Simulation summary

With vdW-DF, we obtain for ScInN2 (#33) (uniaxially strained by +2.4% along [100], zero transverse strain) a calculated Eg (direct) of 2.337 eV.

With PBE, we obtain for a 2D slab of Sb4S3Te3 (remark: doubtful) a hole effective mass (harmonic mean over directions) of 0.417 m₀.

Calculations on SnWTe4 (#156) with r²SCAN+rVV10 yield a crystallographic density Dx of 7.662 g cm⁻³, a mean nearest-neighbour distance of 2.834 Å, a lattice parameter a of 3.854 Å, a cell length c of 13.70 Å and a mean Te-site bond distance (CN = 3) of 2.835 Å.

Calculations on SnSi3 (P-4m2) (+1% biaxial strain in the (110) plane) with HSE06 yield a calculated Eg (direct) of 1.054 eV.